DFT results

r²SCAN+rVV10 run on OH-terminated α-cristobalite SiO2(101) with 4.9 OH nm⁻² as single silanols, reaction O-WF5* + glycol → O-WF4(OCH2CH2OH)* + HF (co-reactant's ligand exchange; following O-H* + WF6 → O-WF5* + HF; the grafted W is bonded to one O of the surface), A_cell = 1.63 nm² (remark: not checked against measurements) finished: adsorption energy prior to reaction (negative values indicate binding) = -1.10 eV, overall reaction energy ΔE (isolated reactants → isolated products) = -0.49 eV, net energy change from isolated reactants to isolated products at the most favorable site examined = -0.59 eV, E(adsorbed products before desorption) − E(separated reactants) = -1.10 eV, desorption energy of the gaseous byproduct = 0.61 eV
rev-vdW-DF2//r²SCAN+rVV10 run on bare β-Si3N4(0001), reaction Ti(NMe2)4 → Ti(NMe2)3* + NMe2* (dissociative adsorption), A_cell = 1.50 nm² (remark: not checked against measurements) finished: adsorption energy prior to reaction (negative values indicate binding) = -5.41 eV, ΔE from the isolated reactants to the product at the lowest-energy site found = -5.23 eV
RPBE//r²SCAN+rVV10 run on H-covered Si(001)-2×1, reaction Si(SiH3)4(g) + H* → Si(SiH3)3* + SiH4(g) (exchange with a surface group; the two bonds swap partners) at a surface Si atom, 2.36 nm² cell (remark: not checked against measurements) finished: adsorption energy prior to reaction (negative values indicate binding) = 0.45 eV, overall reaction energy ΔE (isolated reactants → isolated products) = 0.35 eV, E(adsorbed products before desorption) − E(separated reactants) = 0.67 eV, desorption energy of the gaseous byproduct = -0.31 eV
RPBE//r²SCAN+rVV10 run on Ge(100)-(2×1), with one H on each dimer atom, etch step (*Ge)2GeBr2 + HBr(g) → (*Ge)GeBr3 + *GeH (HBr breaking the Ge-Ge back bond; once the site has reacted with 1 HBr), 1.28 nm² cell (remark: not checked against measurements) finished: pre-reaction adsorption energy (negative = favorable) = 0.00 eV, reaction energy from separated reactants to product = 0.05 eV
RPBE//r²SCAN+rVV10 run on bare monoclinic HfO2(-111), reaction GaMe3 → GaMe2* + Me* (dissociative adsorption), 1.31 nm² cell (remark: not checked against measurements) finished: adsorption energy prior to reaction (negative values indicate binding) = -0.06 eV, reaction energy relative to the separated reactants = 0.20 eV
rev-vdW-DF2//r²SCAN+rVV10 run on bare InP(110), reaction TiCl4 → TiCl3* + Cl* (dissociative adsorption), 1.47 nm² cell (remark: not checked against measurements) finished: adsorption energy prior to reaction, negative for binding = -0.99 eV, reaction energy relative to the separated reactants = -1.05 eV